Simulation summary

1. clean monoclinic HfO₂(001), ordered monolayer of the carboxylic acid C13H23F3O2 (R-COOH → RCOO* + H*, R = 12,12,12-trifluorododecyl, H* on a surface anion): BEEF-vdW on rev-vdW-DF2 geometries (remark: not checked against measurements; the surface may rebuild to a lower form; a small difference, which magnifies errors; at one density or more, includes a rearrangement of the surface) reaction energy ΔE_r per molecule inserted into the monolayer (from 2.53 to 3.79 molecules/nm², negative if downhill) -2.1 eV
2. amorphous indium gallium oxide with an atomic In:Ga ratio of 1:1, O atom (bonded to 2 In and 1 Ga at 1.97 to 2.06 Å), non-defective cell, melt-quench realization 5: r²SCAN with semicore states (remark: such values missed their lab check; a learned potential made the glass) ¹⁷O quadrupole coupling C_Q (eQV_zz/h) 4.10 MHz
3. amorphous In-Ga-Zn-O (In:Ga:Zn = 3:1:1), In atom (neighbours O at 2.14, 2.17, 2.23, 2.26 and 2.35 Å; H at 1.85 Å; nearest metal Zn at 3.11 Å; 1.85 Å from the defect) at interstitial H (charge -1; as H on metal; nearest metals In at 1.8 Å, In at 2.0 Å, Ga at 3.2 Å, Zn at 3.3 Å and Ga at 3.5 Å): r2SCAN meta-GGA (remark: not checked against measurements; a learned potential made the glass; usually not the lowest form at this charge; without the cell's charged background, about 0.2 eV higher per unit of positive charge; with the core hole its sign may differ) initial-state contribution to the In 1s binding energy shift from the average over In atoms in the defect-free film 0.08 eV, initial-state chemical shift of the In 1s XPS binding energy from the same atom's defect-free value -0.07 eV
4. rhombohedral LaAlO₃, Sc-on-Al substitution (Sc_Al), minimum-energy configuration at every charge state: DD-r²SCAN (remark: rough, as the host's stress is far from linear; the supercell may bias an open shell's anisotropy; not checked against measurements) lowest eigenvalue of the elastic dipole tensor in charge state +1, with the Fermi level at the VBM (positive for lattice expansion) 10.9 eV, middle eigenvalue of the elastic dipole tensor, charge state +1, E_F at the valence band maximum (positive for lattice expansion) 20.6 eV, elastic dipole tensor, max. principal value (q = +1, E_F at VBM, > 0 for expansion) 21.7 eV